First-principles data

[r2SCAN+rVV10] Pb3SnO5(101) slab [P2_1]: γ_surf = 0.46 J/m^2
[r2SCAN+U] Ni5ZrO4(BO3)2(110) slab [Pnma] (remark: may be polar): γ_surf = 1.29 J/m^2
[r2SCAN meta-GGA] Os2Ir(010) slab [Cmcm]: γ_surf = 3.01 J/m^2
[r2SCAN meta-GGA] Mn4Co11Ge5 [I4/m], (110) surface: γ_surf = 2.21 J/m^2